Computed values

## hexagonal La2O3, H-Sr pair (H(i)–Sr(La)), ground-state configuration in each charge state
hybrid DFT (HSE06) results
remark: not checked against measurements
hydrostatic strain-induced shift in formation energy for charge state q = 0 at ΔV/V = -1.5%: 63 meV
hydrostatic strain-induced shift in formation energy for charge state q = 0 at ΔV/V = +1.5%: -70 meV
formation enthalpy change of the defect in charge state 0 with -2% equibiaxial strain in the (001) plane: 186 meV
formation enthalpy change of the defect in charge state 0 with +2% equibiaxial strain in the (001) plane: -221 meV
ΔE_form (-1% strain, uniaxial stress ∥ [100], q = 0, most stable orientation): 0 meV
ΔE_form (+1% strain, uniaxial stress ∥ [100], q = 0, most stable orientation): -42 meV

## fluorite CaF2, F-vacancy pair (F(i)–V(Ca)), ground-state configuration in each charge state
hybrid DFT (HSE06) results
remark: the supercell may bias an open shell's anisotropy; not checked against measurements
hydrostatic strain-induced shift in formation energy for charge state q = 0 at ΔV/V = -1.5%: 97 meV
hydrostatic strain-induced shift in formation energy for charge state q = 0 at ΔV/V = +1.5%: -106 meV
strain-induced change in formation energy of the defect in charge state 0, most favourable orientation, (001) biaxial strain of -2%: 101 meV
strain-induced change in formation energy of the defect in charge state 0, most favourable orientation, (001) biaxial strain of +2%: -334 meV
ΔE_form (-1% strain, uniaxial stress ∥ [110], q = 0, most stable orientation): -1 meV
ΔE_form (+1% strain, uniaxial stress ∥ [110], q = 0, most stable orientation): -54 meV

## beta-Ga2O3 (C2/m), Li on Ga's site next to Sn on Ga's site, in its lowest form at each charge
hybrid DFT (HSE06) results
remark: the supercell may bias an open shell's anisotropy; not checked against measurements
change in charged-state formation energy at EF = VBM, q = +1, hydrostatic ΔV/V = -1.5%: 148 meV
change in charged-state formation energy at EF = VBM, q = +1, hydrostatic ΔV/V = +1.5%: -153 meV
formation enthalpy change of the defect in charge state +1 with -2% equibiaxial strain in the (001) plane, Fermi energy at the valence-band edge: 321 meV
formation enthalpy change of the defect in charge state +1 with +2% equibiaxial strain in the (001) plane, Fermi energy at the valence-band edge: -326 meV
change in defect formation energy at -1% strain under uniaxial stress along [100], charge state +1, Fermi level at the VBM: 85 meV
change in defect formation energy at +1% strain under uniaxial stress along [100], charge state +1, Fermi level at the VBM: -88 meV

## 4H-SiC (P6_3mc, no. 186), As-Al pair (As(Si)–Al(Si)), ground-state configuration in each charge state
hybrid DFT (HSE06) results
remark: not checked against measurements
hydrostatic strain-induced shift in formation energy for charge state q = 0 at ΔV/V = -1.5%: 118 meV
hydrostatic strain-induced shift in formation energy for charge state q = 0 at ΔV/V = +1.5%: -116 meV
formation enthalpy change of the defect in charge state 0 with -2% equibiaxial strain in the (001) plane: 286 meV
formation enthalpy change of the defect in charge state 0 with +2% equibiaxial strain in the (001) plane: -276 meV
ΔE_form (-1% strain, uniaxial stress ∥ [100], q = 0, most stable orientation): 54 meV
ΔE_form (+1% strain, uniaxial stress ∥ [100], q = 0, most stable orientation): -58 meV

## β-Si3N4, Si-Al pair (Si(N)–Al(Si)), ground-state configuration in each charge state
hybrid DFT (HSE06) results
remark: not checked against measurements
change in charged-state formation energy at EF = VBM, q = +2, hydrostatic ΔV/V = -1.5%: 220 meV
change in charged-state formation energy at EF = VBM, q = +2, hydrostatic ΔV/V = +1.5%: -234 meV
formation enthalpy change of the defect in charge state +2 with -2% equibiaxial strain in the (001) plane, Fermi energy at the valence-band edge: 670 meV
formation enthalpy change of the defect in charge state +2 with +2% equibiaxial strain in the (001) plane, Fermi energy at the valence-band edge: -806 meV
strain-induced shift in formation energy for the lowest-energy defect orientation, uniaxial stress along [100], -1% strain, q = +2, EF = E_VBM: -92 meV
strain-induced shift in formation energy for the lowest-energy defect orientation, uniaxial stress along [100], +1% strain, q = +2, EF = E_VBM: -248 meV

## rocksalt MgO, N-Ga pair (N(O)–Ga(Mg)), ground-state configuration in each charge state
hybrid DFT (HSE06) results
remark: the supercell may bias an open shell's anisotropy; not checked against measurements
change in charged-state formation energy at EF = VBM, q = +1, hydrostatic ΔV/V = -1.5%: 35 meV
change in charged-state formation energy at EF = VBM, q = +1, hydrostatic ΔV/V = +1.5%: -33 meV
formation energy relative to the unstrained crystal at -2% biaxial strain in the (001) plane, most stable orientation, defect charge +1, Fermi energy at the valence band edge: 99 meV
formation energy relative to the unstrained crystal at +2% biaxial strain in the (001) plane, most stable orientation, defect charge +1, Fermi energy at the valence band edge: -62 meV
strain-induced shift in formation energy for the lowest-energy defect orientation, uniaxial stress along [110], -1% strain, q = +1, EF = E_VBM: 20 meV
strain-induced shift in formation energy for the lowest-energy defect orientation, uniaxial stress along [110], +1% strain, q = +1, EF = E_VBM: -9 meV

## diamond cubic Si (Fd-3m), Bi on Si's site next to Zn on Si's site, in its lowest form at each charge
hybrid DFT (HSE06) results
change in charged-state formation energy at EF = VBM, q = -1, hydrostatic ΔV/V = -1.5%: 152 meV
change in charged-state formation energy at EF = VBM, q = -1, hydrostatic ΔV/V = +1.5%: -151 meV
formation energy relative to the unstrained crystal at -2% biaxial strain in the (001) plane, most stable orientation, defect charge -1, Fermi energy at the valence band edge: 148 meV
formation energy relative to the unstrained crystal at +2% biaxial strain in the (001) plane, most stable orientation, defect charge -1, Fermi energy at the valence band edge: -433 meV
strain-induced shift in formation energy for the lowest-energy defect orientation, uniaxial stress along [110], -1% strain, q = -1, EF = E_VBM: -21 meV
strain-induced shift in formation energy for the lowest-energy defect orientation, uniaxial stress along [110], +1% strain, q = -1, EF = E_VBM: -105 meV

## B3 AlAs, Si-C pair (Si(Al)–C(As)), ground-state configuration in each charge state
hybrid DFT (HSE06) results
remark: not checked against measurements
hydrostatic strain-induced shift in formation energy for charge state q = 0 at ΔV/V = -1.5%: -257 meV
hydrostatic strain-induced shift in formation energy for charge state q = 0 at ΔV/V = +1.5%: 248 meV
strain-induced change in formation energy of the defect in charge state 0, most favourable orientation, (001) biaxial strain of -2%: -359 meV
strain-induced change in formation energy of the defect in charge state 0, most favourable orientation, (001) biaxial strain of +2%: 348 meV
ΔE_form (-1% strain, uniaxial stress ∥ [110], q = 0, most stable orientation): -92 meV
ΔE_form (+1% strain, uniaxial stress ∥ [110], q = 0, most stable orientation): 81 meV